DFT results

formula, space group, theory, result
trigonal OsInBaO6, P312, r2SCAN meta-GGA, In NQCC (absolute value) 86.2 MHz; highest-frequency In NQR line 14.3 MHz; electric field gradient (EFG) V_zz at oxygen nuclei 5.58 ×10²¹ V/m²; EFG asymmetry parameter η at the O site 0.73; O NQCC (absolute value) 3.45 MHz; highest-frequency O NQR line 0.955 MHz
rhombohedral CuPd4Sc3, R-3m, r2SCAN meta-GGA, "lightness (L*) 69; a* value 1; b* (CIELAB color) 4; CIE 1976 a,b chroma 4"
triclinic Ti4La3BaO12, P1, HSE06 hybrid DFT, calculated E_g 1.41 eV
Ag5Se, P-62m, r2SCAN meta-GGA, electric field gradient (EFG) V_zz at selenium nuclei -6.58 ×10²¹ V/m²; EFG asymmetry parameter η at the Se site 0.00
rhombohedral AlZr6O, R-3, r2SCAN meta-GGA, minimum zirconium–oxygen bond distance d_min 2.27 angstrom; minimum zirconium–aluminum bond distance d_min 3.07 angstrom
Tb5Au2Sb, I4/mcm, r2SCAN meta-GGA, shear modulus 27.2 GPa; Young's modulus E 72.2 GPa; lateral contraction ratio ν 0.33; ρ 10.2 g/cm3; bulk modulus (K) 69.4 GPa; elastic anisotropy (universal index) 0.60
monoclinic AuAg5Te4, C2/m, r2SCAN+rVV10, wavelength of the reflectance dip 700 nm; reflectivity at the dip wavelength 38 %
monoclinic Sr4Sb2O9, P21/c, r2SCAN meta-GGA, average Bader charge of Sr 1.62 e; average Bader charge of Sb 2.99 e; average Bader charge of O -1.38 e
Sc8As4Se3, C2/m, r2SCAN meta-GGA, average Bader charge of Sc 1.52 e; average Bader charge of As -1.87 e; average Bader charge of Se -1.56 e
monoclinic AgNa5Br6, C2/m, r2SCAN+rVV10, density of states effective mass for electrons 0.34 m_0; conduction band effective density of states N_c at 300 K 5e+18 cm^-3; ΔE to next CB 2.12 eV; hole effective mass 2.5 m_0; DOS effective mass m*_DOS (holes) 3.4 m_0; effective density of states at the valence band edge at 300 K 1.6e+20 cm^-3
orthorhombic Zn2RuSc3, Cmmm, r2SCAN meta-GGA, real part of the dielectric constant at a wavelength of 633 nm 4.6; ε_2 at 633 nm 18
orthorhombic Pt5RuNi6, Immm, r2SCAN meta-GGA, DOS at the Fermi level (SOC included) 1.13 per eV per atom; cohesive energy including spin-orbit coupling 5.00 eV per atom